Calculated properties

According to PBEsol on HSE06 geometries, interstitial H (charge +1; 8.1 Å into the Si from the interface; nearest its centre are H at 0.0 Å, Si at 1.6 Å and Si at 1.6 Å) in a stack of SiO2/Si(001) interface at a compressive biaxial strain of 1.5% (remark: atoms' shifts narrowly missed their lab check; one small model of the interface) has a defect-induced initial-state Si 2p binding-energy shift averaged over 2 atoms 1.6 Å from the defect center of 0.95 eV, an initial-state Si 2p BE with the defect minus that without it, for one atom 2.8 Å from the defect center of 0.34 eV, an initial-state Si 2p BE with the defect minus that without it, for one atom 2.9 Å from the defect center of 0.35 eV, an initial-state Si 2p BE with the defect minus that without it, for one atom 3.0 Å from the defect center of 0.36 eV, an initial-state Si 2p BE with the defect minus that without it, for one atom 3.1 Å from the defect center of 0.37 eV and an initial-state Si 2p BE with the defect minus that without it, for one atom 3.2 Å from the defect center of 0.39 eV.